DFT results

mBEEF gives B2V [#166] a mean density of states in a window of roughly ±0.2 eV centred on EF of 0.197 states/eV per atom.